formula & system & functional & remark & result \\
\hline
hydroxylated wurtzite ZnO(0001) surface with 5.6 OH per nm² in bridge sites & surface Zn atom (bonded to 4 O; 1.4 Å below the surface's top heavy atom; one of 6 alike) & PBEsol ΔSCF on r2SCAN+rVV10 geometries & the slab has an unscreened polarization field; the slab's own field lowers the top's lines by roughly 0.2 eV against the substrate's & Zn 2p3/2 relative binding energy (substrate line set to zero) 0.25 eV \\
bare zinc-blende ZnS(110) & surface Zn atom (bonded to 3 S; 0.5 Å below the surface's top heavy atom; one of 6 alike) & r2SCAN ΔSCF on r2SCAN+rVV10 geometries & its lab check passed, but had no case like this & Zn 2p3/2 relative binding energy (substrate line set to zero) 0.34 eV; initial-state contribution to the substrate-referenced zinc 2p3/2 binding-energy shift 0.10 eV; ΔBE_final(Zn 2p3/2) vs. substrate peak 0.24 eV \\
amorphous InGaZnO4 with 6.9 OH per nm² & surface Zn atom (bonded to 4 O; 2.6 Å below the adsorbate-free surface's top heavy atom) beside the adsorbed product of the step O-ZrCl3* + H2O → O-ZrCl2(OH)* + HCl (earlier: ZrCl4 binds at O-H and loses Cl as HCl), coverage 0.86 per nm² & r2SCAN ΔSCF on r2SCAN+rVV10 geometries & its lab check passed, but had no case like this; one small patch, and a learned potential made the glass; the surface is metastable, as it has a lower form; the product may have lower forms & Zn 2p3/2 relative binding energy (substrate line set to zero) 0.02 eV; initial-state contribution to the substrate-referenced zinc 2p3/2 binding-energy shift -0.05 eV; ΔBE_final(Zn 2p3/2) vs. substrate peak 0.07 eV \\
H/Si0.5Ge0.5(100)-(2×1) with two H per dimer, one on each atom & Zn atom (in C2H5Zn; bonded to C, and to Ge of the surface) of reacted ZnEt2 (split into C2H5Zn (on Ge) and C2H5 (on Si)), coverage 0.82 × 10¹⁴ cm⁻² & r2SCAN ΔSCF on r2SCAN+rVV10 geometries & not checked against measurements; one random arrangement of the alloy; other products may be lower & core-level Zn 2p3/2 binding-energy shift (relative to Zn bonded to 2 C in gaseous ZnEt2) -1.20 eV; initial-state part of the Zn 2p3/2 shift (relative to Zn bonded to 2 C in gaseous ZnEt2) 0.78 eV; final-state (screening) part of the Zn 2p3/2 shift (relative to Zn bonded to 2 C in gaseous ZnEt2) -1.98 eV \\
Ir(111), with a quarter layer of O in fcc hollows (2×2) & Zn atom (in CH3Zn; bonded to C, and to 3 Ir of the surface) of reacted ZnMe2 (split into CH3Zn (on Ir) and CH3 (on Ir)), coverage 0.98 per nm² & PBEsol ΔSCF on r2SCAN+rVV10 geometries & not checked against measurements; other products may be lower & core-level Zn 2p3/2 binding-energy shift (relative to Zn bonded to 2 C in gaseous ZnMe2, after adding the adsorbate-free surface's work function) -2.01 eV \\
(0001) surface of β-Si3N4 with NH2 and NH coverages of 6.0 and 6.0 nm⁻² & Zn atom (bonded to 2 C, and to N of the surface) of intact adsorbed ZnEt2, coverage 0.67 × 10¹⁴ cm⁻² & PBEsol ΔSCF on r2SCAN+rVV10 geometries & not checked against measurements & core-level Zn 2p3/2 binding-energy shift (relative to Zn bonded to 2 C in gaseous ZnEt2) -3.05 eV \\
pristine W(110) & Zn atom (in C2H5Zn; bonded to C, and to 3 W of the surface) of reacted ZnEt2 (split into C2H5Zn (on W) and C2H5 (on W)), coverage 0.88 × 10¹⁴ cm⁻² & RPBE ΔSCF on r2SCAN+rVV10 geometries & not checked against measurements; other products may be lower & core-level Zn 2p3/2 binding-energy shift (relative to Zn bonded to 2 C in gaseous ZnEt2, after adding the adsorbate-free surface's work function) -2.60 eV \\
hydroxylated (0001) surface of α-Al2O3 with a bridging OH density of 15.3 nm⁻² & Zn atom (bonded to 2 C, and to O of the surface) of intact adsorbed ZnEt2, coverage 0.73 × 10¹⁴ cm⁻² & r2SCAN ΔSCF on r2SCAN+rVV10 geometries & not checked against measurements & core-level Zn 2p3/2 binding-energy shift (relative to Zn bonded to 2 C in gaseous ZnEt2) -2.41 eV; initial-state part of the Zn 2p3/2 shift (relative to Zn bonded to 2 C in gaseous ZnEt2) -1.51 eV; final-state (screening) part of the Zn 2p3/2 shift (relative to Zn bonded to 2 C in gaseous ZnEt2) -0.90 eV \\
pristine Mo(110) & Zn atom (bonded to 4 Mo of the surface) of the adsorbed product of the step ZnEt* → Zn* + Et* (earlier: ZnEt2 dissociates at its bond to Et), coverage 0.89 × 10¹⁴ cm⁻² & PBEsol ΔSCF on r2SCAN+rVV10 geometries & not checked against measurements; the product may have lower forms & core-level Zn 2p3/2 binding-energy shift (relative to Zn bonded to 2 C in gaseous ZnEt2, after adding the adsorbate-free surface's work function) -2.48 eV \\
bare Rh(111) & Zn atom (in CH3Zn; bonded to C, and to 3 Rh of the surface) of reacted ZnMe2 (split into CH3Zn (on Rh) and CH3 (on Rh)), coverage 1.01 per nm² & RPBE ΔSCF on r2SCAN+rVV10 geometries & not checked against measurements; other products may be lower & core-level Zn 2p3/2 binding-energy shift (relative to Zn bonded to 2 C in gaseous ZnMe2, after adding the adsorbate-free surface's work function) -2.81 eV \\
pristine Cu(111) & Zn atom (bonded to 2 Cl, and to 3 Cu of the surface) of intact adsorbed ZnCl2, coverage 1.14 × 10¹⁴ cm⁻² & RPBE ΔSCF on r2SCAN+rVV10 geometries & not checked against measurements; at best metastable, as a reacted form is lower & XPS chemical shift of Zn 2p3/2 vs. Zn bonded to 2 Cl in ZnCl2(g) (adsorbate-free surface work function added) -4.35 eV \\
α-cristobalite SiO2(101) slab with single (Q3) silanols at a coverage of 4.9 nm⁻² & Zn atom (in C6H18HfN3OZn; bonded to O and N, and to 2 O of the surface) of the adsorbed product of the step Zn-O-H* + Hf(NMe2)4 → Zn-O-Hf(NMe2)3* + HNMe2 (earlier: ZnMe2 binds at O-H and loses Me as CH4, then H2O replaces the grafted group's Me with OH, releasing CH4), coverage 0.61 × 10¹⁴ cm⁻² & HSE06 ΔSCF on r2SCAN+rVV10 geometries & not checked against measurements; the product may have lower forms & core-level Zn 2p3/2 binding-energy shift (relative to Zn bonded to 2 C in gaseous ZnMe2) -1.14 eV \\
pristine NiAl (110) facet & Zn atom (in CH3Zn; bonded to C, and to 2 Ni and Al of the surface) of reacted ZnMe2 (split into CH3Zn (on Al and Ni) and CH3 (on Al and Ni)), coverage 1.08 × 10¹⁴ cm⁻² & RPBE ΔSCF on r2SCAN+rVV10 geometries & not checked against measurements; other products may be lower & core-level Zn 2p3/2 binding-energy shift (relative to Zn bonded to 2 C in gaseous ZnMe2, after adding the adsorbate-free surface's work function) -2.63 eV \\